Calculated properties

1. HoFe2B2 (I4/mmm, no. 139): r2SCAN+rVV10 (remark: 4f moments left out) net magnetization 0.63 μ_B/atom
2. Sc2GeTe4 (C2/m, no. 12): HSE06 net magnetization 0.00 μ_B/atom
3. Bi2Ti4O11 (C2/m, no. 12): r²SCAN net magnetization 0.00 μ_B/atom
4. α-Li3AlH6: HSE06 net magnetization 0.00 μ_B/atom
5. Ti2V3C4 (C2/m, no. 12): r²SCAN net magnetization 0.00 μ_B/atom
6. Hf2CuAl3 (R-3m): r²SCAN (remark: the magnetic order is undecided) net magnetization 0.10 μ_B/atom
7. La6Rh3Pd (P21/m, no. 11): r²SCAN net magnetization 0.00 μ_B/atom
8. KBi2 (Fd-3m): r2SCAN+rVV10 net magnetization 0.00 μ_B/atom
9. UIrGe (Pnma, no. 62): r²SCAN net magnetization 0.00 μ_B/atom
10. Sc3SiC (P4/mbm): r²SCAN net magnetization 0.00 μ_B/atom
11. Ga7AlAs8 (F-43m, no. 216): r2SCAN+rVV10 net magnetization 0.00 μ_B/atom
12. NaPd2In4 (P4/mmm, no. 123): r²SCAN net magnetization 0.00 μ_B/atom